Relaxed structures from a DFT study of these cases:
- C on O's site with added H near the interface of amorphous HfO2 on amorphous InGaZnO4
- C on O's site near the interface of amorphous HfO2 on amorphous InGaZnO4

They can include metastable forms and reference structures, such as a clean host or a free molecule. Learned potentials proposed many of the starting structures, and made any amorphous part.

A periodic cell (CGa20HHf40In20O159Zn20, net moment 1 μB), relaxed in r2SCAN:
261
Lattice="11 0 0 0 11 0 0 0 26.3517" pbc="T T T"
O 7.912 1.074 0.058
O 6.039 8.453 0.149
In 1.707 9.359 0.272
O 4.367 5.747 0.433
O 5.154 0.143 0.459
Ga 0.857 4.379 0.72
O 3.423 8.309 0.689
O 10.351 5.626 0.841
In 9.552 2.19 0.915
Zn 5.199 2.062 1.023
O 0.189 7.986 1.174
O 7.71 9.823 1.51
O 7.179 5.506 1.686
Zn 6.941 7.552 1.652
In 4.832 9.628 1.828
In 1.899 1.101 1.944
In 9.716 9.528 1.942
O 0.744 10.336 1.911
Zn 7.297 0.656 2.034
O 0.717 2.864 1.969
O 1.818 5.429 1.984
O 6.665 2.521 2.247
Ga 9.001 5.587 2.21
In 3.64 6.625 2.212
O 3.66 2.221 2.261
O 8.746 7.504 2.376
O 9.239 3.745 2.58
Ga 0.671 6.83 2.563
O 9.195 0.986 2.812
O 5.31 7.802 2.835
Zn 2.936 3.85 2.931
Zn 6.181 4.249 2.865
O 3.236 10.563 2.861
O 2.006 7.896 3.191
O 5.921 10.945 3.269
O 4.525 4.927 3.442
Ga 1.689 9.711 3.611
O 10.43 5.979 3.656
Zn 4.293 1.021 3.822
Zn 8.188 2.528 3.77
In 0.041 3.859 3.789
O 10.237 9.326 4.023
O 1.196 0.678 4.143
O 1.898 4.084 4.561
O 7.596 5.976 4.587
In 9.013 7.63 4.59
In 10.146 0.381 4.745
In 5.68 7.074 4.791
Ga 6.718 10.353 4.818
O 6.842 3.216 4.976
O 3.599 6.642 5.019
O 7.133 8.613 5.027
O 10.054 2.67 5.192
O 3.757 2.202 5.428
O 2.262 9.555 5.398
O 8.112 0.379 5.553
In 3.619 4.567 5.637
O 5.286 0.052 5.765
Ga 7.248 4.739 5.906
Zn 5.588 2.061 6.019
Ga 2.917 7.965 6.033
In 2.09 0.671 6.091
O 5.586 5.42 6.392
O 9.748 7.574 6.576
O 0.056 10.799 6.613
O 4.672 8.312 6.762
Ga 10.569 3.116 6.915
Zn 0.233 8.861 6.896
Ga 4.843 10.07 7.249
O 1.674 7.504 7.263
Ga 7.936 0.736 7.381
O 1.056 2.055 7.441
O 0.036 4.826 7.421
O 8.349 4.795 7.387
O 6.637 2.092 7.644
Ga 9.677 6.105 7.638
O 3.169 4.557 7.733
Zn 5.514 6.843 7.759
O 3.2 10.762 7.759
O 9.338 2.129 7.916
Zn 1.669 5.792 8.112
O 6.311 10.471 8.262
Zn 2.263 3 8.537
O 8.883 10.624 8.494
O 7.232 7.167 8.646
In 10.776 0.601 8.721
In 7.842 3.362 8.941
O 0.591 9.421 8.854
Zn 5.59 1.23 9.191
In 7.73 9.075 9.154
Ga 2.373 9.963 9.224
O 4.106 2.614 9.26
O 4.552 6.337 9.373
O 10.208 6.678 9.399
Ga 4.425 4.45 9.489
O 3.68 8.885 9.942
O 6.275 4.45 10.02
O 1.677 0.412 10.095
O 2.044 5.84 10.069
Ga 10.921 8.305 10.157
O 7.109 1.816 10.338
O 1.487 3.006 10.365
O 8.978 3.933 10.602
In 6.406 6.622 10.568
Ga 3.174 7.198 10.581
O 4.696 0.412 10.68
O 10.05 1.171 10.733
O 9.304 9.021 10.735
Ga 9.629 5.631 10.824
O 6.502 8.85 10.896
In 3.162 1.814 11.056
O 1.449 8.166 11.218
Ga 4.897 9.711 11.188
In 8.238 0.438 11.386
O 3.708 4.186 11.43
Ga 1.741 4.508 11.357
Zn 0.539 0.336 11.674
Zn 6.837 3.231 11.721
O 8.213 6.429 11.657
O 0.007 5.041 11.9
O 4.61 6.863 11.92
In 9.905 2.989 12.287
H 2.654 10.819 12.364
Ga 4.478 5.218 12.741
In 8.793 8.469 12.739
O 0.009 9.817 12.758
O 8.051 2.058 12.91
O 4.455 9.47 12.932
C 2.787 0.729 12.965
O 6.147 4.43 13.073
Ga 1.058 8.291 13.077
O 7.997 10.435 13.16
O 0.149 1.607 13.25
O 1.702 3.952 13.316
O 10.477 7.291 13.37
O 2.038 6.677 13.482
Zn 7.793 5.679 13.568
Zn 5.656 8.188 13.578
O 9.49 4.459 13.895
O 7.349 7.548 13.864
Hf 0.316 5.529 14.042
Zn 10.703 10.866 14.249
Hf 1.856 2.249 14.305
Zn 3.369 10.282 14.348
O 4.205 5.431 14.561
Hf 7.731 0.919 14.727
O 1.902 8.85 14.783
O 5.992 2.226 15.119
Hf 2.991 7.039 15.28
O 4.73 8.064 15.329
Hf 5.574 4.165 15.355
O 7.277 5.131 15.491
O 9.322 10.986 15.532
O 1.016 0.277 15.688
O 3.359 2.695 15.693
O 8.84 2.398 15.757
O 0.627 2.809 15.759
O 1.732 5.449 15.85
O 10.279 5.968 15.794
O 6.44 10.825 15.863
Hf 9.069 4.369 16.105
O 3.901 10.555 16.172
Hf 4.815 1.26 16.543
Hf 10.416 1.347 16.741
Hf 5.703 9.113 16.778
Hf 1.166 9.587 16.832
O 7.392 8.068 16.988
O 2.272 7.738 17.122
O 10.679 8.156 17.164
Hf 1.94 3.401 17.325
O 5.405 4.332 17.317
Hf 0.55 6.302 17.394
O 10.826 4.189 17.538
O 8.245 4.714 17.898
O 4.968 7.432 17.934
O 10.51 10.574 17.882
O 5.973 1.514 18.112
O 3.531 2.3 18.221
Hf 6.662 6.17 18.16
Hf 8.954 8.753 18.165
O 1.084 1.866 18.285
O 2.288 10.198 18.306
O 9.357 1.954 18.364
O 2.069 5.117 18.525
O 5.127 9.926 18.622
O 7.954 10.412 18.667
Hf 3.519 8.495 19.058
Hf 5.241 3.26 19.182
O 8.06 7.2 19.228
Hf 9.792 3.807 19.274
O 10.568 6.056 19.262
Hf 2.567 0.832 19.618
Hf 9.605 0.42 19.681
O 5.772 5.35 19.709
O 1.65 7.774 19.72
Hf 6.3 0.242 19.825
O 9.951 8.856 19.998
O 6.841 2.579 20.225
O 4.552 1.29 20.36
Hf 1.363 5.755 20.357
O 8.59 4.808 20.488
O 0.497 0.187 20.553
O 0.43 3.991 20.639
O 2.976 9.968 20.617
O 4.242 7.629 20.707
O 9.665 2.235 20.797
O 4.139 3.843 20.787
Hf 9.242 6.704 20.893
O 8.082 0.205 21.012
Hf 0.755 9.138 21.053
O 2.254 1.992 21.302
O 5.98 9.914 21.497
Hf 4.649 5.733 21.608
O 0.141 6.981 21.736
Hf 7.58 3.583 21.793
Hf 0.375 2.24 21.871
O 7.93 7.824 21.9
O 2.524 5.918 21.972
Hf 4.113 2.344 22.314
O 6.486 5.221 22.287
Hf 4.158 9.242 22.282
Hf 7.887 9.777 22.443
O 2.056 8.688 22.595
O 10.1 9.558 22.565
O 4.027 0.251 22.841
O 8.915 5.55 22.828
O 6.145 2.459 22.889
O 5.067 7.397 23.113
O 4.129 4.303 23.213
O 8.709 2.865 23.323
O 0.615 0.822 23.448
Hf 1.529 6.954 23.443
O 0.405 3.411 23.502
Hf 7.238 6.717 23.568
O 8.519 0.075 24.039
O 7.212 8.751 24.139
O 3.238 2.135 24.286
Hf 9.674 4.433 24.374
Hf 10.412 10.417 24.386
O 3.948 9.294 24.514
O 6.126 0.318 24.572
Hf 7.271 2.031 24.613
O 0.092 6.03 24.578
O 2.954 6.361 24.698
Hf 4.121 0.268 24.884
O 5.888 5.858 24.903
O 0.637 8.636 24.91
Hf 1.193 2.079 25.002
Hf 3.984 4.377 25.18
O 8.513 6.374 25.215
Hf 4.581 7.449 25.332
O 8.211 3.647 25.639
O 5.542 3.08 25.723
Hf 7.305 10.034 25.792
O 10.792 0.81 25.926
O 10.74 3.355 25.916
Hf 10.173 7.29 25.864
O 9.312 9.233 25.875
O 2.248 3.716 26.017
O 2.374 0.418 26.136
Zn 6.821 4.844 26.275

A periodic cell (CGa20HHf40In20O159Zn20, net moment 1 μB), relaxed in r2SCAN:
261
Lattice="11 0 0 0 11 0 0 0 26.3517" pbc="T T T"
O 7.88 1.071 0.044
O 6.048 8.402 0.131
In 1.721 9.324 0.251
O 5.182 0.083 0.44
O 4.357 5.712 0.423
Ga 0.842 4.346 0.714
O 3.439 8.275 0.661
O 10.333 5.58 0.821
In 9.532 2.162 0.927
Zn 5.235 2.023 1.014
O 0.217 7.944 1.135
O 7.627 9.819 1.535
Zn 6.951 7.499 1.641
O 7.16 5.44 1.725
In 4.858 9.584 1.836
In 1.877 1.067 1.904
In 9.685 9.541 1.901
O 0.736 10.301 1.852
O 0.713 2.841 1.954
O 1.819 5.372 1.994
Zn 7.281 0.617 2.137
O 3.649 2.186 2.195
Ga 8.994 5.529 2.21
In 3.655 6.586 2.219
O 6.634 2.433 2.332
O 8.77 7.469 2.311
Ga 0.681 6.805 2.527
O 9.226 3.686 2.621
O 9.259 0.878 2.692
O 5.335 7.763 2.826
O 3.216 10.505 2.782
Zn 2.969 3.8 2.934
Zn 6.232 4.188 3.002
O 2.032 7.852 3.145
O 5.844 10.875 3.43
O 4.524 4.895 3.473
O 10.453 5.95 3.631
Ga 1.673 9.657 3.565
Zn 4.243 0.99 3.732
In 0.099 3.856 3.78
Zn 8.231 2.467 3.905
O 10.321 9.27 3.952
O 1.227 0.648 4.085
In 10.217 0.344 4.636
O 1.98 3.986 4.609
O 7.633 5.973 4.597
In 9.096 7.588 4.571
In 5.754 7.134 4.804
Ga 6.807 10.36 4.892
O 6.801 3.257 5.022
O 3.639 6.729 5.027
O 7.256 8.628 4.997
O 10.128 2.677 5.179
O 8.196 0.609 5.282
O 3.781 1.81 5.427
O 2.224 9.527 5.369
In 3.66 4.697 5.628
Ga 7.273 4.771 5.963
In 2.063 0.612 6.085
Zn 5.51 2.108 6.136
Ga 2.981 8.031 6.092
O 5.945 0.058 6.372
O 5.609 5.501 6.397
O 10.999 10.744 6.548
O 9.852 7.551 6.554
O 4.745 8.421 6.731
Ga 10.646 3.141 6.906
Zn 0.308 8.837 6.885
Ga 7.889 0.949 7.12
O 0.091 4.848 7.435
O 8.395 4.835 7.42
O 1.772 7.548 7.365
O 1.042 1.979 7.484
Ga 4.839 10.095 7.497
O 6.646 2.206 7.717
O 3.224 4.405 7.744
Ga 9.72 6.129 7.677
O 9.317 2.168 7.807
Zn 5.524 6.925 7.767
O 3.117 10.714 7.779
Zn 1.747 5.745 8.079
O 8.563 10.645 8.239
In 10.524 0.533 8.556
Zn 2.362 2.776 8.579
O 7.213 7.223 8.673
O 0.551 9.628 8.937
In 7.954 3.409 9.049
O 5.775 10.283 9.053
In 7.583 9.132 9.244
O 4.22 2.417 9.262
Ga 4.518 4.373 9.312
O 4.512 6.317 9.293
Ga 2.366 9.99 9.336
Zn 5.789 1.247 9.382
O 10.156 6.796 9.448
O 6.321 4.468 9.862
O 3.671 8.803 9.903
O 1.889 5.887 10.031
Ga 10.821 8.441 10.182
O 7.326 1.906 10.421
O 1.57 2.892 10.415
O 9.372 3.95 10.498
In 6.37 6.474 10.55
Ga 3.17 7.117 10.513
O 2.351 0.234 10.637
O 10.193 1.06 10.613
O 9.186 9.187 10.764
Ga 9.768 5.672 10.883
O 3.775 4.278 11.083
O 6.493 8.588 11.121
Ga 4.898 9.598 11.107
In 3.374 2.022 11.235
O 1.337 8.195 11.181
O 5.481 0.331 11.333
Ga 1.805 4.493 11.257
In 8.39 0.433 11.425
Zn 0.764 0.558 11.631
O 8.235 6.333 11.697
O 4.469 6.696 11.921
O 0.166 5.056 12.075
Zn 6.462 2.751 12.17
C 5.115 1.274 12.326
In 9.976 3.079 12.346
In 8.368 8.404 12.636
O 4.086 9.269 12.745
Ga 4.18 5.044 12.777
O 0.218 10.1 12.778
O 8.245 2.036 13.018
Ga 1.028 8.466 13.005
O 0.595 1.942 13.092
O 2.556 3.992 13.207
O 5.929 4.377 13.197
O 8.073 10.453 13.247
H 4.897 0.792 13.279
O 10.318 7.561 13.388
Zn 5.264 7.907 13.444
O 1.896 6.835 13.531
Zn 7.58 5.631 13.565
O 9.431 4.586 13.909
O 7.024 7.48 13.871
Hf 0.106 5.866 14.083
Hf 2.173 2.301 14.321
Zn 3.448 10.053 14.33
Zn 10.381 10.64 14.295
O 4.306 5.858 14.613
Hf 7.685 0.988 14.77
O 1.788 8.935 14.884
O 3.393 0.787 15.033
O 6.116 2.417 15.281
Hf 2.884 7.159 15.312
Hf 5.418 4.341 15.408
O 4.471 8.567 15.386
O 7.2 5.226 15.582
O 9.142 0.001 15.674
O 0.745 0.201 15.658
O 8.963 2.452 15.694
O 0.904 2.779 15.725
O 3.561 3.231 15.78
O 1.581 5.597 15.776
O 6.098 10.902 15.795
O 10.114 6.089 15.867
Hf 8.98 4.429 16.096
Hf 4.807 1.454 16.461
Hf 10.476 1.432 16.738
Hf 5.845 9.073 16.804
Hf 1.07 9.626 16.847
O 7.473 8.008 16.953
O 2.23 7.754 17.193
O 10.638 8.181 17.199
Hf 1.979 3.48 17.341
O 5.436 4.405 17.414
Hf 0.49 6.334 17.413
O 10.799 4.159 17.45
O 4.996 7.425 17.827
O 8.239 4.684 17.94
O 10.521 10.618 17.93
O 2.482 10.318 18.047
O 5.948 1.53 18.088
O 3.526 2.32 18.17
Hf 6.662 6.12 18.163
Hf 8.945 8.738 18.216
O 1.08 1.918 18.279
O 9.323 1.96 18.355
O 2.038 5.189 18.5
O 5.127 9.927 18.517
O 7.903 10.397 18.62
Hf 3.49 8.5 18.977
Hf 5.244 3.269 19.195
O 8.04 7.191 19.249
Hf 9.797 3.805 19.254
O 10.533 6.04 19.253
Hf 2.565 0.844 19.574
Hf 9.591 0.444 19.666
O 1.597 7.828 19.693
Hf 6.293 0.265 19.793
O 5.782 5.365 19.752
O 9.919 8.858 20.02
O 6.831 2.561 20.225
O 4.528 1.29 20.318
Hf 1.344 5.795 20.367
O 0.494 0.186 20.513
O 8.597 4.78 20.494
O 2.949 9.972 20.507
O 0.449 4.008 20.612
O 4.21 7.627 20.626
O 9.677 2.24 20.788
O 4.115 3.846 20.772
Hf 9.213 6.68 20.916
O 8.06 0.202 20.98
Hf 0.716 9.159 21.062
O 2.25 1.989 21.272
O 5.956 9.912 21.443
Hf 4.642 5.744 21.603
O 0.124 6.976 21.728
Hf 7.565 3.581 21.8
Hf 0.381 2.255 21.861
O 7.912 7.823 21.903
O 2.514 5.944 21.965
Hf 4.141 9.229 22.231
Hf 4.097 2.344 22.301
O 6.474 5.212 22.297
Hf 7.865 9.779 22.433
O 2.05 8.699 22.56
O 10.079 9.562 22.551
O 3.997 0.229 22.804
O 8.899 5.554 22.828
O 6.124 2.45 22.873
O 5.048 7.393 23.059
O 4.108 4.3 23.196
O 8.691 2.87 23.326
O 0.589 0.818 23.418
O 0.393 3.414 23.489
Hf 1.508 6.971 23.455
Hf 7.223 6.716 23.574
O 8.499 0.069 24.025
O 7.186 8.76 24.128
O 3.227 2.122 24.255
Hf 9.648 4.434 24.394
Hf 10.384 10.418 24.389
O 6.103 0.32 24.546
O 3.946 9.274 24.476
Hf 7.252 2.034 24.619
O 0.07 6.032 24.572
O 2.935 6.358 24.687
Hf 4.105 0.247 24.851
O 5.865 5.853 24.889
O 0.611 8.626 24.882
Hf 1.174 2.063 24.982
Hf 3.962 4.363 25.168
O 8.492 6.368 25.214
Hf 4.568 7.442 25.327
O 8.169 3.663 25.634
O 5.521 3.062 25.717
Hf 7.253 10.044 25.803
O 10.787 0.792 25.901
O 10.71 3.32 25.903
Hf 10.15 7.282 25.872
O 9.287 9.24 25.904
O 2.219 3.705 25.981
O 2.369 0.397 26.091
Zn 6.759 4.836 26.303

A periodic cell (CGa20HHf40In20O159Zn20, net moment 1 μB), relaxed in r2SCAN:
261
Lattice="11 0 0 0 11 0 0 0 26.3517" pbc="T T T"
O 7.864 1.034 0.062
O 6.038 8.38 0.133
In 1.725 9.3 0.236
O 4.371 5.694 0.433
O 5.172 0.082 0.451
Ga 0.872 4.332 0.71
O 3.437 8.253 0.665
O 10.357 5.573 0.841
In 9.519 2.166 0.893
Zn 5.239 2.017 1.015
O 0.213 7.94 1.125
O 7.616 9.786 1.543
Zn 6.956 7.498 1.644
O 7.162 5.433 1.723
In 4.853 9.569 1.824
O 0.747 10.29 1.844
In 1.881 1.056 1.885
In 9.69 9.559 1.872
O 0.737 2.842 1.962
O 1.829 5.361 2.001
Zn 7.28 0.609 2.099
O 3.651 2.179 2.192
Ga 8.997 5.52 2.207
In 3.651 6.583 2.213
O 8.78 7.46 2.303
O 6.625 2.433 2.362
Ga 0.672 6.79 2.503
O 9.267 0.861 2.647
O 9.226 3.677 2.617
O 5.335 7.759 2.828
O 3.215 10.486 2.79
Zn 2.973 3.778 2.955
Zn 6.206 4.21 2.989
O 2.014 7.843 3.135
O 5.846 10.876 3.412
O 4.504 4.901 3.512
O 10.451 5.944 3.63
Ga 1.653 9.647 3.55
Zn 4.24 0.971 3.712
In 0.108 3.861 3.76
Zn 8.194 2.48 3.876
O 10.315 9.302 3.937
O 1.229 0.669 4.065
In 9.097 7.616 4.53
In 10.217 0.381 4.609
O 1.978 3.995 4.62
O 7.615 6.028 4.575
In 5.746 7.212 4.824
Ga 6.835 10.405 4.867
O 6.784 3.321 5.013
O 3.63 6.806 5.014
O 7.274 8.675 4.989
O 8.192 0.692 5.237
O 10.139 2.686 5.155
O 3.78 1.798 5.396
O 2.152 9.531 5.371
In 3.614 4.803 5.638
Ga 7.24 4.844 5.934
In 2.052 0.654 6.064
Zn 5.498 2.148 6.075
Ga 2.978 8.083 6.112
O 5.981 0.104 6.353
O 5.608 5.608 6.417
O 9.894 7.565 6.486
O 0.001 10.82 6.54
O 4.757 8.455 6.732
Zn 0.292 8.895 6.842
Ga 10.667 3.133 6.873
Ga 7.875 1 7.1
O 0.106 4.852 7.36
O 8.334 4.976 7.415
O 1.789 7.614 7.409
O 1.059 2.021 7.487
Ga 4.887 10.134 7.48
Ga 9.78 6.146 7.603
O 6.607 2.279 7.668
O 3.185 4.543 7.697
O 3.145 10.728 7.699
O 9.297 2.234 7.786
Zn 5.546 6.989 7.831
Zn 1.72 5.813 8.116
O 8.591 10.662 8.128
In 10.512 0.568 8.578
Zn 2.286 2.953 8.596
O 7.134 7.478 8.822
In 7.896 3.524 8.947
O 0.503 9.57 8.879
O 5.759 10.4 9.049
Ga 2.317 10.004 9.202
Zn 5.669 1.422 9.33
O 4.117 2.677 9.313
O 4.539 6.415 9.399
O 10.258 6.707 9.364
In 7.609 9.367 9.438
Ga 4.445 4.519 9.53
O 6.3 4.585 10.05
O 2.095 5.828 10.048
O 3.637 8.97 9.974
Ga 10.898 8.334 10.139
O 1.983 0.383 10.307
O 7.249 2.064 10.324
O 1.521 2.989 10.436
O 9.222 3.981 10.489
O 10.056 1.061 10.619
In 6.388 6.709 10.646
Ga 3.15 7.262 10.576
Ga 9.695 5.699 10.838
O 9.29 8.982 10.778
O 5.093 0.83 11.127
Ga 4.802 10.044 11.052
In 3.234 1.866 11.219
O 1.414 8.116 11.193
In 8.152 0.506 11.401
Ga 1.778 4.529 11.356
O 6.228 8.886 11.421
O 3.746 4.259 11.452
Zn 0.57 0.282 11.567
O 8.234 6.421 11.679
Zn 6.779 3.261 11.775
O 0.083 5.12 11.932
O 4.521 6.946 11.999
In 9.977 3.003 12.228
O 3.6 10.29 12.666
Ga 4.425 5.291 12.804
In 8.851 8.514 12.828
O 0.086 9.834 12.761
O 8.13 2.105 12.91
O 0.297 1.605 13.145
O 6.105 4.467 13.104
Ga 1.096 8.3 13.07
C 3.411 0.643 13.208
O 1.796 3.969 13.32
Zn 5.661 8.238 13.295
O 8.138 10.495 13.25
O 10.522 7.311 13.418
H 4.406 1.057 13.457
O 2.103 6.724 13.543
Zn 7.811 5.733 13.584
O 9.54 4.468 13.885
O 7.352 7.598 13.889
Hf 0.374 5.539 14.052
Hf 1.981 2.211 14.227
Zn 10.733 10.934 14.207
O 4.243 5.504 14.635
Hf 7.825 0.931 14.743
Zn 2.983 10.347 14.714
O 1.793 8.8 14.897
O 4.664 8.319 14.976
O 6.107 2.233 15.103
Hf 5.576 4.146 15.329
Hf 3.046 7.08 15.355
O 7.27 5.156 15.497
O 9.429 0.018 15.567
O 3.489 2.74 15.638
O 1.085 0.217 15.694
O 0.78 2.755 15.711
O 8.948 2.419 15.753
O 10.304 5.963 15.788
O 6.498 10.825 15.845
O 1.767 5.443 15.868
Hf 9.073 4.386 16.071
O 3.988 10.545 16.331
Hf 4.91 1.267 16.521
Hf 5.668 9.097 16.645
Hf 10.507 1.394 16.765
Hf 1.035 9.537 16.9
O 7.338 8.019 16.991
O 2.199 7.726 17.171
O 10.591 8.094 17.214
Hf 2.014 3.401 17.28
O 5.453 4.273 17.302
Hf 0.541 6.261 17.396
O 10.819 4.118 17.484
O 4.814 7.365 17.599
O 8.246 4.722 17.88
O 10.508 10.578 17.911
O 6 1.455 18.122
Hf 6.647 6.123 18.067
O 3.568 2.282 18.183
Hf 8.885 8.693 18.194
O 1.131 1.859 18.255
O 2.257 10.154 18.301
O 9.373 1.938 18.364
O 2.064 5.087 18.522
O 5.186 9.768 18.618
O 7.95 10.388 18.67
Hf 3.489 8.454 18.984
Hf 5.264 3.234 19.176
O 8.006 7.148 19.224
Hf 9.793 3.793 19.261
O 10.554 5.989 19.25
Hf 2.579 0.806 19.587
O 5.723 5.363 19.635
Hf 9.569 0.41 19.68
O 1.62 7.743 19.723
Hf 6.273 0.133 19.811
O 9.92 8.775 20.007
O 6.852 2.596 20.218
O 4.559 1.242 20.332
Hf 1.353 5.722 20.356
O 0.463 0.159 20.544
O 8.585 4.78 20.476
O 0.435 3.943 20.617
O 4.229 7.579 20.623
O 2.974 9.932 20.586
O 9.637 2.221 20.811
O 4.147 3.806 20.767
Hf 9.222 6.673 20.882
O 8.047 0.166 21.014
Hf 0.73 9.107 21.042
O 2.256 1.947 21.275
O 5.964 9.846 21.49
Hf 4.643 5.708 21.567
O 0.122 6.923 21.735
Hf 0.373 2.198 21.849
Hf 7.598 3.555 21.798
O 7.922 7.784 21.907
O 2.52 5.888 21.963
O 6.475 5.193 22.244
Hf 4.135 9.197 22.245
Hf 4.119 2.31 22.294
Hf 7.878 9.739 22.453
O 2.034 8.649 22.574
O 10.075 9.526 22.558
O 4.014 0.203 22.818
O 8.887 5.489 22.829
O 6.142 2.426 22.88
O 5.047 7.352 23.073
O 4.121 4.264 23.19
O 0.605 0.778 23.426
O 8.696 2.827 23.356
Hf 1.51 6.916 23.435
O 0.394 3.369 23.483
Hf 7.22 6.67 23.556
O 8.503 0.03 24.048
O 7.201 8.706 24.144
O 3.241 2.097 24.261
Hf 9.657 4.395 24.391
Hf 10.399 10.389 24.384
O 3.933 9.246 24.494
O 6.109 0.277 24.55
Hf 7.252 1.996 24.621
O 0.07 5.999 24.576
O 2.939 6.319 24.692
Hf 4.109 0.223 24.854
O 5.868 5.801 24.882
O 0.603 8.601 24.885
Hf 1.185 2.045 24.974
Hf 3.983 4.334 25.156
O 8.492 6.319 25.219
Hf 4.57 7.406 25.317
O 5.543 3.035 25.717
O 8.206 3.604 25.681
Hf 7.26 10.005 25.801
O 10.781 0.785 25.9
O 10.742 3.315 25.908
Hf 10.148 7.255 25.868
O 9.29 9.219 25.921
O 2.245 3.676 25.986
O 2.368 0.374 26.094
Zn 6.799 4.819 26.291
